First-principles data

Co2NiGa3 [P4/mmm, tetragonal] | r2SCAN+rVV10 | volume: 12 Å³ per atom
Au2AgAl [P4/mmm, tetragonal] | DFT-HSE06 | density of states within about 0.2 eV of the Fermi level: 0.217 states/eV per atom | mean Fermi velocity: 13.14 10⁵ m/s
Rb2MgI4 [I4/mmm] | MACE-MPA-0 (machine-learned potential) | formation energy: -1.4 eV per atom
NaMg2GaO4 [I-42m, tetragonal] | rSCAN | electron effective mass: 0.36 electron masses
Co4Si [I4/m], -1.5% uniaxial strain along [001], other dimensions held | BEEF-vdW | density of states within about 0.2 eV of the Fermi level: 1.292 states/eV per atom | spin polarisation near the Fermi level: -60.50 % | largest spin moment on one atom: 1.218 μB
CsIF [I4/mmm] | DFT-HSE06 | computed band gap: 3.0 eV
Sc2LiGa3 [P3m1, trigonal] | HISS | density of states within about 0.2 eV of the Fermi level: 0.175 states/eV per atom
ordered In0.2Ga0.8As0.4Sb0.6 [R3m, rhombohedral] | PET-OMat-S (machine-learned potential) | volume: 29 Å³ per atom
MoPt3 [Pm-3m, cubic], constrained to the CrPt3 lattice | DFT-r2SCAN | lowest optical phonon at the zone centre (negative if imaginary): 123.3 cm⁻¹
Li2SnSSe2 [Imm2, orthorhombic] | DFT-HSE06 | computed smallest direct gap: 1.837 eV
ordered Ga0.75Al0.25As0.5Sb0.5 [R3m, rhombohedral], +2% [1-100] uniaxial strain | GAM | energy relative to the unstrained cell: 2.363 meV/atom | uniaxial stress, positive in tension: 1.486 GPa
Sc2AsPS8 [P1, triclinic] | DD-PBE0 | computed band gap: 2.6 eV